Computed values

r2SCAN meta-GGA gives lithium iron nitride (Li4FeN2) (Immm, no. 71) a largest atomic moment of 2.98 μB and a magnetisation of 0.53 T.

rev-vdW-DF2 predicts that Sc2NCl2 (P-3m1, no. 164) has a density of 3.41 g/cm³, an energy above competing phases of -47 meV/atom and a states at Fermi level of 0.30 per eV per atom.

DFT (PBEsol) predicts that TlBa2TeO6 (Fm-3m, no. 225) has a volume of 15.5 Å³/atom.

r²SCAN+rVV10 gives SrBr2·H2O (Pnma, no. 62) a bulk modulus of 32 GPa.

r2SCAN meta-GGA predicts that Ga2Al3SiSb4 (C2, no. 5) has a volume of 27.8 Å³/atom.

r²SCAN+rVV10 predicts that Li2ZnI4 (I-42m) has a density of 4.07 g/cm³, an energy above competing phases of 7 meV/atom and a cohesive energy of 2.60 eV/atom.

r2SCAN meta-GGA predicts that ThSi2-type BaGe2 (I41/amd) has a share of sunlight that a flat surface absorbs of 50 %, a plasmonic quality −ε1/ε2 at 300 nm of 0.20, a reflectance at 300 nm of 46 %, a transmittance of daylight through a film 10 nm thick of 45 %, a contrast of the reflectance between polarisations at 300 nm of 9 points and a ratio of the second-greatest to the greatest of the three principal plasma energies of 1.

r²SCAN, of the electrons alone, at long wavelengths gives Ruddlesden–Popper NaNdTiO4 (P4/nmm, no. 129) a refractive index of 2.044 and a birefringence of 0.096.